Zn7Al (No. 225), Si dopant on an Al site (Si(Al)), 1 in every 4 substituted by r2SCAN+SOC (remark: doubtful) => substitution energy 0.76 eV
YScN2 (R3m), Si substituting for N (site 8 of 8), 1 in 24 by MACE-MPA-0+D3(BJ) (machine-learned potential) => substitution energy 5.06 eV